Calculated properties

We ran DFT (PBEsol) on KTlO (C2/m) (-2.4% uniaxial strain along [010]) and found that its mean electron effective mass is 0.38 electron masses.